oxidative attack of H2O2 on the Si–Si bond of Si(OH)3–SiH2OH (a cluster representing silicon) in water, 3 further explicit waters, etchant at 1 mol/L, multistep oxidation / LC-ωPBE-D3(BJ)/SMD//B3LYP-D4 (remark: this method missed its lab check) / free energy of activation ΔG_act (25 °C, max. rise from reactants or any prior minimum): 120.6 kJ mol⁻¹ / log10 k (Eyring, per bond, k in s⁻¹, 25 °C, 1 M etchant): -8.3
wurtzite gallium nitride, substitutional Zn impurity at the Ga site complexed with a substitutional Zn impurity at the Ga site, charge 0, spin 1, about Cs symmetry, nucleus: Ga with 4 N at 1.92 to 1.96 Å, 3.83 Å from the atom with the most spin / PBEsol on HSE06 geometries (remark: probably depends on the cell's size; the isotropic part lacks core polarization) / isotropic hf interaction constant a of ⁶⁹Ga: -21.1 MHz / dipolar hyperfine coupling T(⁶⁹Ga) (A∥ = A_iso + 2T): 0.41 MHz
(101)-oriented alpha-cristobalite SiO2 with 4.9 Q3 Si-OH surface sites per nm², band of the bend of OH bonded to Si (mixed with the Si-O stretch of OH bonded to Si; motion of the slab's own bonds; one mode per cell) at the reacting site before the step O-H* + Ru(EtCp)(dmpd) → O-Ru(EtCp)* + Hdmpd (dmpd = 2,4-dimethylpentadienyl), 1.6 nm² cell / r2SCAN+rVV10 / participation of the named motion in the band: 61 %
adsorbed AlH3 → adsorbed AlH2 + adsorbed H on θ-CuAl2(101) with Al/Cu termination / harmonic transition-state theory on optB88-vdW//rev-vdW-DF2 (remark: the same calculation in rev-vdW-DF2 missed its lab check on barriers) / log₁₀ of the forward rate constant kf (s⁻¹) at 200 °C: 10.6 / log₁₀ of the forward rate constant kf (s⁻¹) at 300 °C: 11.0 / log₁₀ of the forward rate constant kf (s⁻¹) at 400 °C: 11.3 / log10 of the reverse rate constant in s⁻¹ at 300 °C, per site at unit coverages: 10.0 / log10 of the reactive sticking coefficient at 300 °C: 0.0